Calculated properties

Within PBEsol, K2PbBr4 (C2/m, No. 12) is found to have an E_f of -1.50 eV per atom.